1. SiH* → H* + Si* on Mo(111): RPBE//rev-vdW-DF2 (remark: not checked against measurements) ΔE_rxn (species adsorbed separately) -0.44 eV
2. reaction Ru(cyclo[C(CHCH3)CHCHCHCH])(dmpd)* → Ru(dmpd)* + cyclo[C(CHCH3)CHCHCHCH]* on Ru(10-11), dmpd: 2,4-dimethylpentadienyl: optB88-vdW//rev-vdW-DF2 (remark: this method puts whole depositions too far uphill; close to its periodic image, so may depend on the cell's size) ΔE_rxn (species adsorbed separately) -0.98 eV